{"compound": "Pd(111) on CaO(110) (rock salt structure)", "method": "r2SCAN+rVV10", "interfacial distance [Å]": 2.32}